Simulation summary

gas-phase protolysis TaH3Cp2 + HCOOH → TaH3(HCOO)Cp + CpH
functional: ωB97X-D3(BJ)
d(Ta–O) of the new bond in the first product: 2.17 angstrom
Mayer bond index for the Ta-O bond formed in the first product: 0.95
Hirshfeld stockholder charge on the first product's tantalum atom: 0.42 e
length of the newly formed H–C bond in the second product: 1.11 angstrom
MBO(H–C) for the new bond in the second product: 0.92